HSEsol run on MnAs₂F₁₂ (P-1, triclinic) finished: theoretical energy gap = 5.04 eV